triclinic Hf2PdS6 (P-1) was studied in rev-vdW-DF2, where its formation energy equals -1.16 eV per atom.

Within optPBE-vdW, orthorhombic BaAu4Se3 (Cmcm) (remark: doubtful: it includes the strain energy of another functional's geometry) is found to have a formation energy of -0.45 eV per atom.

Within HSE06, tetragonal BaPdSn3 (I4mm) (remark: doubtful: it includes the strain energy of another functional's geometry) is found to have a formation energy of -0.72 eV per atom.

TlSe-type TlInS2 was studied in r2SCAN, where its shear modulus (Hill average) equals 14.33 GPa, its Young's modulus (Hill average) equals 37.33 GPa, its elastic constant C11 equals 50.10 GPa, its elastic constant C12 equals 16.25 GPa and its elastic constant C13 equals 15.57 GPa.

Within CHGNet 0.3.0 (machine-learned potential), rhombohedral Zr2Ti2CN3 (R3m) (+2.4% uniaxial deformation along [0001]) is found to have a volume of 11.2 Å³ per atom.

Within PBEsol+DMFT, cubic CoCl2 (Fm-3m) (remark: not the ground state) is found to have a largest lasting moment of a d shell in the paramagnet of 2.908 μB and a largest instantaneous moment of a d shell of 2.925 μB.

orthorhombic AgPS3 (Immm) was studied in r2SCAN, where its electron effective mass equals 0.55 electron masses.

Within HSE06, monoclinic Na2LiCa6N3Se3 (C2/m) (+3% isotropic strain within the (100) plane) is found to have a computed band gap of 1.71 eV.

Mg2Y3 (P4/mmm) (at 6 GPa) was studied in LDA, where its reflectance at 589 nm equals 56.74 %, its extinction coefficient at 589 nm equals 3.422 and its extinction coefficient at 193 nm equals 1.673.

Within PET-OMat-S (machine-learned potential), TiCrSb (Pnma) is found to have a lowest optical phonon at the zone centre (negative if imaginary) of -114.5 cm⁻¹.

rhombohedral Sn2Se3 (R-3m) was studied in r2SCAN+rVV10, where its volume equals 26.9 Å³ per atom.

Within r2SCAN+D3(BJ), C2H8N2 (P21/c) (remark: doubtful) is found to have a hole mass (harmonic mean over directions) of 1.496 m_e.